DFT results

crystal & space group & system & theory & result \\
\hline
RhHgPb4 & I422 & +0.75% uniaxial strain along [100] & PET-OMAD-S (machine-learned potential) & cell volume per atom 24.6 Å^3/atom \\
In2B2N3As & Pmm2 & - & rVV10 & heat of formation 0.71 eV atom⁻¹ \\
B2Te5 & I4/m & - & GGA-PBEsol & bulk modulus K 28 GPa \\
MoTaN2 & P-3m1 & - & GGA-PBE & cell parameter a 5.793 angstrom; unit-cell parameter c 5.775 angstrom; D_calc 12.07 g cm⁻³; mean nearest-neighbour distance 2.207 angstrom \\